Simulation summary

Formula & Case & Functional & Remark & Result \\
\hline
pre-reactive complex for the protonolysis reaction AlH(CH3)2 + CH3CH2OH → AlH(CH3CH2O)(CH3) + CH4 in the gas phase & calculated as a singlet & PW6B95-D3(BJ)//ωB97X-D3(BJ) & not checked against measurements & H − H(separated reactants) at 298 K -84.5 kJ mol⁻¹ \\
gaseous CuCp(N2) & name: (cyclopentadienyl)(dinitrogen)copper & binary-encounter-Bethe (BEB) theory on G0W0 levels//ωB97X-D3(BJ) & not checked against measurements & total electron-impact ionization cross section at 8 eV 0.0818 Å²; total electron-impact ionization cross section at 10 eV 0.695 Å²; total electron-impact ionization cross section at 12 eV 1.50 Å²; total electron-impact ionization cross section at 15 eV 3.24 Å²; total electron-impact ionization cross section at 20 eV 6.59 Å²; total electron-impact ionization cross section at 30 eV 12.1 Å² \\
β-Ga2O3 & F_{O}-Be_{Ga} pair, charge 0, on the Ga site with 4 O at 1.84 to 1.87 Å and the O site with 3 Ga at 1.84 to 1.94 Å, atom: Be with 3 O at 1.57 to 1.61 Å, part of the defect & r²SCAN ΔSCF & such values missed their lab check, which had only other elements; functionals differ on Be's initial-state shifts & initial-state contribution to the Be 1s core-level shift relative to substitutional Be on the Ga site in charge state -1 0.47 eV; core-hole screening contribution to the Be 1s binding-energy shift with respect to substitutional Be_Ga with charge -1 0.22 eV \\
bare Ir(111) slab & N atom (bonded to 2 C and Hf, and to Ir of the surface; one of 2 alike) of intact adsorbed Hf(NEtMe)4, surface coverage 0.63 nm⁻² & r²SCAN ΔSCF on r²SCAN+rVV10 geometries & its lab check passed, but had no case like this & N 1s core-level binding energy (CLBE, Fermi-level reference, aligned to one measured peak) 397.87 eV \\